Simulation summary

crystal  space group  system  experiment  theory  remark  result
Y2Al3BN6  No. 156  -  -  DFT (PBE)  -  orientationally averaged effective hole mass (harmonic average) 0.964 m_0
Li6NbAsO8  P2  +3% uniaxial strain along [010], other dimensions held  -  RPBE  doubtful  orientationally averaged effective hole mass (harmonic average) 1.998 m_0
zinc-blende GaAs  F-43m  -  hole mass 0.47 m_e  DFT (PBEsol)  -  orientationally averaged effective hole mass (harmonic average) 0.066 m_0
Ga2Al2SnO8  No. 12  -1% biaxial strain in the (100) plane  -  DFT (PBEsol)  doubtful  orientationally averaged effective hole mass (harmonic average) 3.647 m_0
AuScF4  No. 65  -  -  r²SCAN+D3(BJ)  doubtful  orientationally averaged effective hole mass (harmonic average) 2.322 m_0
YSc2N3  No. 123  -  -  SCAN  -  orientationally averaged effective hole mass (harmonic average) 0.346 m_0
Sb3GaAs4  No. 160  -  -  DFT (r2SCAN)  -  orientationally averaged effective hole mass (harmonic average) 0.246 m_0
CaLa2S4  No. 122  +2% biaxial strain in the (001) plane  -  DFT (r2SCAN)  -  orientationally averaged effective hole mass (harmonic average) 0.869 m_0; strain energy per atom 7.539 meV atom⁻¹; mean in-plane stress σ_∥ (positive = tensile) 2.420 GPa
HfSn2S3Se3  No. 8  -  -  GLLB-SC  -  orientationally averaged effective hole mass (harmonic average) 0.555 m_0
WMoS3Te  P3m1  +2% biaxial strain in the (0001) plane  -  PBE+D3(BJ)  doubtful: the gap is so narrow that the bands may be inverted  orientationally averaged effective hole mass (harmonic average) 0.727 m_0
NiAs-type MgTe  No. 194  -  -  DFT (PBEsol)  -  orientationally averaged effective hole mass (harmonic average) 0.282 m_0
spinel CdAl2O4  -  -  -  DFT (LDA)  doubtful  orientationally averaged effective hole mass (harmonic average) 0.719 m_0
ScSbSe3  -  sheet  -  DFT (PBE)  -  orientationally averaged effective hole mass (harmonic average) 0.417 m_0
MgHg3Sn2Se8  C2  -  -  DFT (PBE)  doubtful  orientationally averaged effective hole mass (harmonic average) 0.183 m_0
ThTi2O6  C2/c  -  -  DFT (PBEsol)  -  orientationally averaged effective hole mass (harmonic average) 2.323 m_0
TiO2(B)  No. 12  +1.2% uniaxial strain along [001]  unstrained TiO2 (anatase, I41/amd): hole mass 0.8 m_e (298 K)  DFT (PBE)  doubtful  orientationally averaged effective hole mass (harmonic average) 3.548 m_0
TiSiC2  No. 186  -4.5% uniaxial strain along [1-100]  -  GLLB-SC  -  orientationally averaged effective hole mass (harmonic average) 0.687 m_0
ZnSiN2  No. 156  -  -  AM05  -  orientationally averaged effective hole mass (harmonic average) 0.678 m_0; VRH shear modulus G 94.78 GPa; E_VRH 241.4 GPa; elastic constant C11 321.0 GPa; elastic constant C12 126.1 GPa
WTe2  -  sheet, -1.5% uniaxial strain along a shortest lattice vector  -  SCAN  -  orientationally averaged effective hole mass (harmonic average) 0.384 m_0; strain energy per atom 2.523 meV atom⁻¹; uniaxial stress (tension positive) -1.534 N/m
SrBa2F6  No. 164  -  -  DFT (r2SCAN)  doubtful  orientationally averaged effective hole mass (harmonic average) 6.157 m_0
Ta2O5  Pmmn  -1.5% uniaxial strain along [001], other dimensions held  -  DFT (PBEsol)  -  orientationally averaged effective hole mass (harmonic average) 2.067 m_0
Al3P2As  P3m1  -  -  DFT (PBEsol)  -  orientationally averaged effective hole mass (harmonic average) 0.301 m_0; VRH shear modulus G 43.26 GPa; E_VRH 109.8 GPa; elastic constant C11 145.3 GPa; elastic constant C12 50.68 GPa
ordered Ni2Si0.5Ge0.5O4  No. 216  -4.5% biaxial strain in the (001) plane, other dimensions held  -  DFT (PBE)  -  orientationally averaged effective hole mass (harmonic average) 1.547 m_0; highest spin magnetic moment among all atomic sites 1.549 μ_B; strain energy per atom 63.90 meV atom⁻¹; mean in-plane stress σ_∥ (positive = tensile) -24.84 GPa
Zn2AsBr  No. 3  +0.8% biaxial strain in the (001) plane  -  PBE+D3(BJ)  -  orientationally averaged effective hole mass (harmonic average) 0.229 m_0; strain energy per atom 0.432 meV atom⁻¹; mean in-plane stress σ_∥ (positive = tensile) 0.527 GPa
ordered AlAs0.25Sb0.75  No. 115  -  -  DFT (PBE)  -  orientationally averaged effective hole mass (harmonic average) 0.167 m_0; VRH shear modulus G 30.86 GPa; E_VRH 77.55 GPa; elastic constant C11 100.0 GPa; elastic constant C12 21.04 GPa
ordered W0.75Mo0.25SeTe  No. 25  +3% biaxial strain in the (010) plane  -  PBE+D3(BJ)  -  orientationally averaged effective hole mass (harmonic average) 0.929 m_0; mean in-plane stress σ_∥ (positive = tensile) 4.975 GPa
ordered Sc0.4In0.4Al0.2N  No. 160  -2.25% uniaxial strain along [0001], other dimensions held  -  DFT (PBEsol)  -  orientationally averaged effective hole mass (harmonic average) 0.611 m_0; strain energy per atom 7.764 meV atom⁻¹; uniaxial stress (tension positive) -9.680 GPa
ordered Ca0.5Sr0.5SnO3  No. 225  -  -  DFT (r2SCAN)  doubtful  orientationally averaged effective hole mass (harmonic average) 1.030 m_0
In2ScGaO6  No. 187  -  -  DFT (PBEsol)  doubtful  orientationally averaged effective hole mass (harmonic average) 1.673 m_0
Ti2N2O  No. 36  +1% uniaxial strain along [100]  -  DFT (PBEsol)  doubtful  orientationally averaged effective hole mass (harmonic average) 1.948 m_0
MnS  No. 36  +1.5% uniaxial strain along [100]  -  DFT (LDA)  doubtful  orientationally averaged effective hole mass (harmonic average) 1.097 m_0
Zn2InGaO5  No. 194  +4.5% biaxial strain in the (0001) plane, other dimensions held  -  DFT (PBE)  -  orientationally averaged effective hole mass (harmonic average) 3.175 m_0; strain energy per atom 44.13 meV atom⁻¹; mean in-plane stress σ_∥ (positive = tensile) 11.72 GPa